When Sr2RuNbO6 in P4/mmm ((110) biaxial strain, ε = +1.6%) is calculated with SevenNet-0 (machine-learned potential), the cell volume per atom is 13.5 Å^3/atom.
When W2CoAl5 in P4/mmm (uniaxial strain ∥ [100]: +1%) is calculated with PBEsol, the unit cell dimension c is 8.167 Å, the volumetric mass density is 8.145 g cm⁻³, the mean nearest-neighbour distance is 2.647 Å, the d_min(W–first shell) is 2.647 Å, the distance from W to its farthest first-shell neighbor is 2.851 Å and the mean transverse normal strain is -0.352 %.
We ran PET-OMAD-S (machine-learned potential) on In2Ga2Al3Sb7 in I-4m2 and found that its K0 is 46 GPa.
We ran SCAN on a sheet of CaAl2S4 (calcium thioaluminate) and found that its calculated Eg is 2.33 eV.